DFT results

| Formula | Space group | Theory | Remark | Formation energy from the elements [eV atom⁻¹] |
|---|---|---|---|---|
| In2PSb | R3m | DFT (PBE) | - | -0.12 |
| CsLiTa2O6 | P4/mmm | DFT (PBEsol) | - | -2.56 |
| HfV2WN2 | P4mm | LAK | doubtful: it includes the strain energy of another functional's geometry | -0.74 |
| AlBNP | P3m1 | rVV10 | - | -0.08 |